First-principles data

V_O+F near the SiO2/Si0.5Ge0.5(001) interface, with the Si0.5Ge0.5 strained to Si, 0.3 Å into the Si0.5Ge0.5 from interface 1 by r²SCAN (remark: one site in one model; shallow levels aren't counted) → stable charge with the Fermi level at the VBM of Si0.5Ge0.5 1 e, stable charge with the Fermi level at the CBM of Si0.5Ge0.5 -1 e